Calculated properties

Nb2WS4Te2 (space group P3m1) by PET-OMat-S (machine-learned potential) (remark: doubtful: it includes the strain energy of another functional's geometry) → formation energy from the elements -0.69 eV per atom
rhombohedral Ba2Rh2Zn (space group R-3m, rhombohedral) by LDA (remark: doubtful: it includes the strain energy of another functional's geometry) → formation energy from the elements -0.16 eV per atom
rhombohedral V3Ru3Ga2 (space group R3m, rhombohedral) by PET-MAD-S 1.6 (machine-learned potential) → formation energy from the elements -0.41 eV per atom
tetragonal Mn4VFeGe2N2 (space group I422, tetragonal) by PET-OMat-S (machine-learned potential) → formation energy from the elements -0.35 eV per atom
HfSn2S4Se2 (space group P-3m1) by MACE-MPA-0+D3(BJ) (machine-learned potential) → formation energy from the elements -0.88 eV per atom
monoclinic RuIrAg3Al5 (space group Cm, monoclinic) by BEEF-vdW (remark: doubtful: it includes the strain energy of another functional's geometry) → formation energy from the elements -0.24 eV per atom
AgAlS2O8 (space group C2/m) by MACE-MPA-0 (machine-learned potential) → formation energy from the elements -1.73 eV per atom
monoclinic CaInI3 (space group P21/m, monoclinic) by SevenNet-l3i5 (machine-learned potential) (remark: doubtful: it includes the strain energy of another functional's geometry) → formation energy from the elements -1.25 eV per atom